DFT results

formula; system; theory; remark; 0 K dissociation energy [eV]
the gas-phase dissociation TaCl4(hfac)⁻ → TaCl4⁻ + hfac; hfac: hexafluoroacetylacetonato; ωB97M-V//ωB97X-D3(BJ); "not checked against measurements; a ground state's spin is unsure"; 5.56
gas-phase dissociation MoCl5(py)⁺ → MoCl4(py) + Cl⁺; py: pyridine; ωB97M-V//ωB97X-D3(BJ); "not checked against measurements; far from the other functionals"; 5.91
gas-phase dissociation Fe(CO)4(NMe3)⁺ → Fe(CO)4⁺ + NMe3; -; ωB97M-V//ωB97X-D3(BJ); "not checked against measurements; far from the other functionals; the double hybrid and the other functionals disagree; a ground state's spin is unsure"; 1.67
gas-phase dissociation NbF4(OiPr)⁻ → NbF4⁻ + OiPr; -; ωB97M-V//ωB97X-D3(BJ); not checked against measurements; 3.87
gas-phase dissociation Co(MeCp)(chd)⁻ → Co(chd)⁻ + MeCp; chd: 1,3-cyclohexadiene; ωB97M-V//ωB97X-D3(BJ); "not checked against measurements; the double hybrid and the other functionals disagree; a ground state's spin is unsure"; 3.76
the gas-phase dissociation P(OH)(OiPr)2⁻ (in loosely held pieces) → P(OH)(OiPr) + OiPr⁻; -; ωB97M-V//ωB97X-D3(BJ); not checked against measurements; 2.38
gas-phase dissociation Zr(OMe)4(SMe2)⁻ → Zr(OMe)3(SMe2)⁻ (as loosely held pieces) + OCH3; -; ωB97M-V//ωB97X-D3(BJ); "not checked against measurements; more diffuse functions might bind the anion more; the ion is at best metastable"; 3.97
gas-phase dissociation NiH(iPr-amd)⁺ → Ni(iPr-amd)⁺ + H; iPr-amd: N,N'-diisopropylacetamidinato; ωB97M-V//ωB97X-D3(BJ); "not checked against measurements; a ground state's spin is unsure"; 1.66
gas-phase dissociation RhCp(CO)(thf)⁻ (in loosely held pieces) → RhCp(thf)⁻ (as loosely held pieces) + CO; thf: tetrahydrofuran; ωB97M-V//ωB97X-D3(BJ); "not checked against measurements; a ground state's spin is unsure"; 2.73
gas-phase dissociation TeCl(NHtBu)⁺ → TeCl + NHtBu⁺ (rearranged); -; ωB97M-V//ωB97X-D3(BJ); "not checked against measurements; the ion is at best metastable"; -0.70
AsCl2(NiPr2)⁺ → AsCl2 + NiPr2⁺ (rearranged), gas phase; -; ωB97M-V//ωB97X-D3(BJ); "not checked against measurements; the ion is at best metastable"; -0.87
gas-phase dissociation NbCl5(py)⁻ → NbCl5⁻ + pyridine; py: pyridine; ωB97M-V//ωB97X-D3(BJ); not checked against measurements; 0.80